Simulation summary

formula & space group & observed & functional & B$_0$ [GPa] \\
\hline
RuCo$_3$Si$_8$ & #65 & - & PET-OMat-S (machine-learned potential) & 167 \\
NbTaTi$_2$Si$_4$ & #47 & - & PET-OMAD-S (machine-learned potential) & 150 \\
NiO & #129 & NiO (Fm-3m): bulk modulus 189 GPa & rev-vdW-DF2 & 101 \\
MoHg$_7$ & #225 & - & PET-OMat-S (machine-learned potential) & 78 \\